Simulation summary

compound, symmetry, case, method, magnetic moment [μB/atom]
FeIr3 intermetallic, Fmmm, -, GGA-PBEsol, 0.65
Mg2NiAg intermetallic, Fm-3m, fixed Mg2PtAg cell, HSE, 0.00